Formula & Space group & Case & Theory & Calculated band gap [eV] \\
\hline
AlGa8Ni6 & R-3 & - & HISS & 0.00 \\
Sn4Au5 & I4/m & (0 0 1)-oriented surface, film thickness 4.1 Å & HSE06 & 0.00 \\
L21 InPd2Gd & - & - & HISS & 0.00 \\
Pd2Sn4Sb & R-3m & (0001) surface, 9.5 Å film & HSE06 & 0.00 \\
Cd2BeTe3 & Cmc2_1 & - & revM11 & 6.43 \\
GaInLa2 & P4/mmm & (1 1 0)-oriented surface, film thickness 5.4 Å & optB88-vdW & 0.00 \\
Ga3CuBa & I4mm & (1 0 0)-oriented surface, film thickness 8.8 Å & r2SCAN+D3(BJ)-ATM & 0.00 \\
Ti3NbAl12 & Im-3m & - & vdW-DF & 0.00 \\